compound & space group & functional & remark & result \\
\hline
C₁₂H₁₆Cu₂N₈ & Fdd2 & r2SCAN+rVV10 shifted to the HSE06 gap & - & real part of the refractive index for E ∥ a at 589 nm 1.80; refractive index for 589 nm light polarised parallel to the b-axis 1.77; c-axis refractive index at 589 nm 1.67 \\
Zn₄P₆Se₁₈ & C2/m & r2SCAN+rVV10 shifted to the HSE06 gap & - & zero-frequency electronic refractive index 2.57; optical permittivity ε_opt 6.63; n(589 nm) 2.87; Δn(λ → ∞) 0.183; birefringence Δn at 589 nm 0.260; threshold energy for direct absorption of 1 per micrometer 2.16 eV \\
Ta₂MgB₆ & P6/mmm & r2SCAN & - & density of states at the Fermi level with spin-orbit coupling 0.15 per eV per atom; atomization energy per atom with SOC 6.59 eV per atom \\
HfS & P63/mmc & r2SCAN & metallic, and in good metals electrons carry most of the heat & bulk-to-shear modulus ratio 1.63; compressional wave velocity 5.29 km/s; shear sound velocity 3.07 km/s; Debye sound velocity vD 3.41 km/s; θ_Debye 395 K; minimum lattice thermal conductivity κ_min 0.96 W/m·K \\